Simulation summary

Ga$_3$NiSn$_2$Y$_3$ (P31m), neutral Sn vacancy (V$_{Sn}$), 27-atom cell, from the pure elements by r²SCAN+SOC (remark: doubtful: it includes the strain energy of another functional's geometry) → defect formation enthalpy ΔH$_f$ 1.49 eV
W3Mo5 (P4mm), neutral W-on-Mo antisite (site 1 of 4), 32-atom cell, W-rich by optPBE-vdW (remark: doubtful: it includes the strain energy of another functional's geometry) → defect formation enthalpy ΔH$_f$ 0.02 eV
Al$_2$GeMgN$_4$ (Pm), neutral Ge self-interstitial (Ge$_{i}$), 32-atom cell, from the pure elements by SevenNet-0 (machine-learned potential) → defect formation enthalpy ΔH$_f$ 6.59 eV
In$_2$Mg$_9$Sn (P4/mmm), neutral In vacancy (V$_{In}$), 24-atom cell, from the pure elements by r2SCAN meta-GGA → defect formation enthalpy ΔH$_f$ 1.59 eV
HfMgO$_3$ (R$\bar{3}$), neutral Xe interstitial (Xe$_{i}$), 70-atom cell, from the pure elements by r2SCAN meta-GGA → defect formation enthalpy ΔH$_f$ 10.66 eV
TaNbFe2B2 (Amm2), neutral Ta vacancy, 30-atom cell, from the pure elements by HSE06 hybrid DFT (remark: doubtful: it includes the strain energy of another functional's geometry) → defect formation enthalpy ΔH$_f$ 4.22 eV